Computed values

SnBaTe₂ in P4/mmm, No. 123 by RPA@r²SCAN (remark: doubtful: it includes the strain energy of another functional's geometry) -> SnTe–BaTe mixing energy (Fm3̄m endmembers as reference) 100.5 meV atom⁻¹